Simulation summary

According to B2GP-PLYP-D3(BJ)//ωB97X-D3(BJ), the gas-phase electron-impact dissociative ionization e + IrCl(CO)2 → Ir(CO)2⁺ + Cl + 2e (remark: not checked against measurements; a ground state's spin is unsure) has a thermochemical threshold energy at 0 K of 12.51 eV.